Ge<sub>3</sub>Si<sub>3</sub>N<sub>8</sub> (P-6, no. 174), neutral N-on-Ge antisite (N<sub>Ge</sub>), vs. pure elements, 28 atoms/cell by GGA-PBEsol => E<sub>f</sub> 6.96 eV
nickel sulphide (NiS) (P4<sub>2</sub>/mmc, no. 131), neutral Ni-on-S antisite (Ni<sub>S</sub>), 32-site supercell, μ_S at the S-rich limit by GGA-PBEsol (remark: doubtful: it includes the strain energy of another functional's geometry) => E<sub>f</sub> 4.36 eV
MgSiP<sub>2</sub>O<sub>8</sub> (Amm2, no. 38), neutral O interstitial (O<sub>i</sub>), vs. pure elements, 24 atoms/cell by SevenNet-l3i5 (machine-learned potential) => E<sub>f</sub> 2.31 eV
strontium calcium tantalum oxide Sr<sub>2</sub>CaTa<sub>3</sub>O<sub>9</sub> (P4/mmm, no. 123), neutral Ta monovacancy (V<sub>Ta</sub>) (site 1 of 2), vs. pure elements, 30 atoms/cell by DFT-LDA (remark: doubtful: it includes the strain energy of another functional's geometry) => E<sub>f</sub> 2.47 eV